Simulation summary

formula & case & theory & remark & Bader charge q of the hafnium atom [e] & total ligand charge from Bader analysis [e] & outward displacement Δz of the hafnium atom [Å] & shortest bond length between the Hf atom and the surface [Å] & no. of Hf-surface bonds left \\
\hline
F-covered monoclinic HfO2(-111), 18.3 F atoms/nm² & top Hf atom (originally bonded to already come out onto the surface, 6.3 Å from its site, and has 6 F) carrying 4 hfac (the surface has 4 F fewer), surface: rebuilt, cell area: 1.31 nm² & r2SCAN+rVV10 & crowded by its periodic images; the surface has many rebuilt forms, and lower ones may exist; the surface is metastable, as it has a lower form & 2.85 & -2.78 & 1.01 & 2.10 & 1 \\